Task: estimate the ωB97M-V//r2SCAN+rVV10 result for the etch step (*O)2SiF2 + H2O(g) → (*O)SiF2(OH) + *OH (H2O breaking the Si-O back bond; once the site has reacted with 1 HF) on a-SiO2 surface, OH coverage 4.1 nm⁻² (initial Si site coordination: 2 F at 1.57/1.58 Å + 2 O at 1.59/1.61 Å, A_cell = 1.45 nm²) (remark: r2SCAN+rVV10 missed its lab check on barriers; one patch of a glass that a learned potential made; one site of one small amorphous model; the surface is metastable, as it has a lower form).
Answer: intrinsic activation energy (relative to the adsorbed reactant) 1.33 eV, apparent activation barrier relative to the separated reactants 0.65 eV and energy barrier for the back reaction 0.79 eV